1. LaOs2Ge2 in No. 139: r²SCAN bulk elastic modulus 135 GPa
2. Pd4AgGa in Cmmm: MACE-MPA-0 (machine-learned potential) bulk elastic modulus 143 GPa
3. KB2SbO6 in No. 148: SevenNet-0 (machine-learned potential) bulk elastic modulus 51 GPa
4. Ca2SnTe3 in No. 164: MACE-MPA-0 (machine-learned potential) bulk elastic modulus 37 GPa
5. perovskite MgGeO3 in No. 62: rigid-ion Morse (force field) bulk elastic modulus 219 GPa [measured: bulk modulus = 229 GPa (perovskite)]
6. CaCu in No. 221, same cell size and shape as CaZn: r²SCAN bulk elastic modulus 27 GPa
7. Zn2MnWO6 in No. 14: PET-OMat-S (machine-learned potential) bulk elastic modulus 141 GPa
8. LuInOSe2 in P4/nmm: MACE-MPA-0 (machine-learned potential) bulk elastic modulus 68 GPa
9. Mg4PdZn2 in R-3m: GGA-PBEsol bulk elastic modulus 56 GPa
10. ordered Hf0.5Zr0.5Pd6In in No. 139: MACE-MPA-0 (machine-learned potential) bulk elastic modulus 155 GPa
11. RhGa2Al6 in No. 189: PET-OMat-S (machine-learned potential) bulk elastic modulus 84 GPa
12. LaPdAs in No. 187: PET-MAD-S 1.6 (machine-learned potential) bulk elastic modulus 84 GPa